DFT results

lanthanum cobalt oxide (La3CoO6) (Cmc2_1), at 600 kelvin by r2SCAN+U => lattice thermal conductivity (a) 1.5 W/(m K), lattice thermal conductivity (b) 1.4 W/(m K), lattice thermal conductivity (c) 2.0 W/(m K)